First-principles data

formula; symmetry; case; method; remark; binding energy of interstitial nitrogen to the vacancy excluding ZPE (positive for attraction) [eV]; zero-point-corrected vacancy binding energy E_bind of interstitial N (ZPE from r2SCAN, positive when binding is favorable) [eV]
Ru1 Ti1; Pm-3m; N bound to the Ru vacancy, N coordination: 1 Ru + 4 Ti; r²SCAN+rVV10 on rescaled r²SCAN geometries; not checked against measurements; 1.78; 1.78